Computed values

Q: What does DD-RSH-CAM give for a F vacancy defect in C₇H₁₀Al₃FNO₁₂P₃ (No. 2) (remark: further charges may be stable)?
A: The (+/0) thermodynamic transition level above the valence band edge is 6.01 eV and the (+/0) thermodynamic transition level below the conduction band edge is 1.50 eV.